| compound | space group | system | method | remark | NQCC of ¹¹⁵In [MHz] | net unpaired spin inside the atomic Voronoi polyhedron [electrons] |
|---|---|---|---|---|---|---|
| indium gallium zinc oxide (InGaZnO4) | P2/m | complex of a Sn substitutional on In and Zn on the Ga site, Ga and Zn ordered in rows, charge +1, spin 1/2, on the In site with 6 O at a mean 2.19 Å, about Cs symmetry, nucleus: In with 6 O at 2.15 to 2.25 Å, 3.14 Å from the atom with the most spin | PBEsol on HSE06 geometries | not a gapped ground state in this method | 186 | -0.001 |